Calculated properties

formula; space group; system; functional; remark; result
p(2×2) asymmetric-dimer reconstruction of clean Si(100); -; N atom (bonded to 2 H and N, and to Si of the surface) of intact adsorbed N2H4, adsorbed at an areal density of 0.85/nm²; r2SCAN ΔSCF on r2SCAN+rVV10 geometries; "not checked against measurements; at best metastable, as a reacted form is lower"; "ΔEB(N 1s) relative to N coordinated by 2 H and one N in N2H4 gas 1.16 eV; initial-state N 1s binding energy shift with respect to N bound to 2 H and another N in gaseous N2H4 4.05 eV; N 1s final-state shift vs. N with 2 H and one N as nearest neighbors in N2H4 vapor -2.89 eV"
oxygen-deficient wurtzite Zn0.67Mg0.33O (2.08% of O sites vacant, no charge compensation); -; zero external stress, random alloy modelled by one Zn32Mg16O47 SQS, no domain walls; r2SCAN+rVV10; this method missed its lab check; "piezoelectric modulus d33 14.7 pm/V; piezoelectric modulus d31 -6.8 pm/V; piezoelectric modulus d15 -10.4 pm/V; effective thin-film piezoelectric constant d33,f, clamped in plane, along c 7.33 pm/V"
gaseous RuF5; -; name: ruthenium pentafluoride; ωB97M-V//ωB97X-D3(BJ); "not checked against measurements; a ground state's spin is unsure"; "EA_ad 4.80 eV; vertical detachment energy of the anion 5.52 eV"
slab model of the orthorhombic Pca21 HfO2 (101) surface (free-standing, 5 cation layers); -; c as the polar axis, unpassivated; PBEsol on r2SCAN+rVV10 geometries; "not checked against measurements; includes the effect of the field from its faces' net charge; it may have no barrier to the lower form; only metastable"; "surface excess energy per unit area relative to the parent crystal, averaged over both sides 2.003 J m⁻²; ΔE_tot w.r.t. the bulk P21/c phase 970.2 meV per cation"
isolated neutral H–Si diatomic system; -; most stable electronic state found within the spin-unrestricted approach; scalar-relativistic r2SCAN; -; N↑ − N↓ at 1.2 Å separation 1
rutile TiO2 supercell (24 formula units) containing 1 oxygen vacancy and 2 Al substituting for Ti; -; lowest in energy of the arrangements tried, relaxed to σij = 0, Cm space group, indexed on the ideal rutile cell with a ≤ b; DFT (PBEsol); "not checked against measurements; functionals disagree on whether it's polar; undoped rutile TiO2 comes out much too soft; includes local shifts around the defects"; "mean Ti polar displacement ⟨ua⟩ 0.010 Å; polar displacement parallel to b averaged over titanium sites 0.010 Å; c component of the average Ti polar displacement 0.011 Å"
a shorted capacitor of tetragonal (P4mm) KNbO3 (001) between MoO2-ended SrMoO3(001) electrodes; -; 17 cation planes thick, ending in KO, cubic perovskite SrMoO3 strained to fit the film, abrupt single-domain model; LDA on r2SCAN+rVV10 geometries; "the same calculation in r2SCAN+rVV10 missed its lab check; sensitive to the k-mesh; carriers spilled into the film in r2SCAN+rVV10, so barriers and fields reflect a pinned band edge, not the interface; includes any change in the interface's bonding"; n-type SBH difference between polarization states (away from minus toward the electrode) 0.40 eV
SiC; P63mc; P on Si's site at the Si core of the basal 30° Shockley partial, 4H polytype, Burgers vector 1/3⟨1-100⟩, line along ⟨11-20⟩, glide plane (0001), core structure: glide set, with its core atoms paired along the line, one defect per 12.3 Å of line; HSE06 on r2SCAN geometries; not checked against measurements; "most stable charge state at the dislocation core with the Fermi level at mid-gap 1 e; stable q (bulk site, EF − EV = Eg/2) 1 e"